Calculated properties

PBEsol at r2SCAN's lattice predicts that N on O's site next to Si on Hf's site in monoclinic HfO2 [P21/c] (charge +3, at a 3-fold site of O, C1 symmetry) has an average N–O bond length over 2 bonds to the defect N of 1.428 angstrom and an average Si–O bond length over 3 bonds to the defect Si of 1.752 angstrom.